As4Se2S3 (C2/c, #15), ε_[100] = -2.4%, uniaxial / MGGAC (remark: doubtful) / extinction coefficient k at 589 nm 0.359